Calculated properties

Crystal, Symmetry, Case, Functional, Remark, Result
germanium, P6_3/mmc, "hexagonal-diamond structure, in tension along [10-10], other stresses relaxed", PBEsol, -, true tensile stress (at 22.5% tensile strain) 11.3 GPa
gallium mononitride, F-43m, "tensile loading in the [100] direction, uniaxial stress state", RPBE, -, true tensile stress (at 15% tensile strain) 29.8 GPa; true tensile stress (at 17.5% tensile strain) 35.0 GPa; true tensile stress (at 20% tensile strain) 39.9 GPa; true tensile stress (at 22.5% tensile strain) 44.4 GPa; true tensile stress (at 25% tensile strain) 48.4 GPa; true tensile stress (at 27.5% tensile strain) 51.8 GPa
ruthenium monosilicide, Pm-3m, "uniaxial deformation normal to the (111) planes, Poisson effect suppressed", RPBE, past the first instability in r2SCAN, true tensile stress (at 27% tensile strain) 29.6 GPa; true tensile stress (at 30% tensile strain) 29.8 GPa; true tensile stress (at 33% tensile strain) 30.0 GPa; true tensile stress (at 36% tensile strain) 30.2 GPa; true tensile stress (at 39% tensile strain) 30.3 GPa; true tensile stress (at 42% tensile strain) 30.4 GPa
trimolybdenum silicide, Pm-3n, "Cr3Si prototype, [100] tensile loading, all other stresses zero", RPBE, past the first instability in r2SCAN, true tensile stress (at 35% tensile strain) 35.9 GPa; true tensile stress (at 37.5% tensile strain) 35.3 GPa
molybdenum, Im-3m, "ordered alloy with yttrium at a site fraction x = 1/16 on the molybdenum sublattice, neutral Mo15Y supercell, space group Pm-3m, uniaxial tension along [100], transverse stresses relaxed", RPBE, -, true tensile stress (at 15% tensile strain) 21.5 GPa; true tensile stress (at 17.5% tensile strain) 20.2 GPa
copper, Fm-3m, "ordered alloy with nickel at a site fraction x = 1/16 on the copper sublattice, neutral Cu15Ni cell of space group Im-3m, uniaxial tension along [110], other stress components relaxed", r2SCAN, -, true tensile stress (at 10% tensile strain) 5.11 GPa
tungsten monocarbide, P-6m2, "WC structure, uniaxial tensile stress along [0001] superimposed on a constant 8 GPa hydrostatic pressure, stress and strain measured from the pressurized state", PBEsol, past the first instability in r2SCAN, true tensile stress (at 30% tensile strain) 116.7 GPa; true tensile stress (at 32.5% tensile strain) 115.6 GPa; true tensile stress (at 35% tensile strain) 113.5 GPa
InP, F-43m, "ordered alloy with S on 1 of 8 P sites, neutral In8P7S cell of symmetry F-43m, in tension along [111], other stresses relaxed", RPBE, -, true tensile stress (at 12.5% tensile strain) 6.69 GPa; true tensile stress (at 15% tensile strain) 6.56 GPa